| Compound | System | Functional | Remark | Trap energy above the valence band of 1L WSe$_2$, +2/0 transition [eV] | (+2/0) charge transition level relative to the monolayer WSe$_2$ CBM, measured downward [eV] | (+2/0) charge transition level above the VBM of amorphous Al$_2$O$_3$ [eV] | Conduction band minimum of amorphous Al$_2$O$_3$ minus the (+2/0) charge transition level [eV] |
|---|---|---|---|---|---|---|---|
| O vacancy near the interface of amorphous Al$_2$O$_3$ on monolayer WSe$_2$ | 2.5 Å from interface 2 in a-Al$_2$O$_3$, coordinated by 3 Al | HSE06+D3(BJ) | one site in one model; not converged with the cell's size; a lower structure may be missing; this method missed its lab check | 0.46 | 1.29 | 2.71 | 2.73 |